compound	system	functional	remark	shortest bond length Hf-O [Å]	longest bond length Hf-O [Å]	bond length Hf-O (to the adsorbate) [Å]
pristine (001) facet of m-HfO$_2$	surface Hf atom (bonded to 5 O, and to O of the adsorbate; 0.8 Å below the adsorbate-free surface's top heavy atom; one of 2 alike) beside intact adsorbed O3, coverage 0.95 per nm²	r²SCAN+rVV10	the surface is metastable, as it has a lower form; at best metastable, as a reacted form is lower; a bond of the surface opens	2.02	2.24	2.17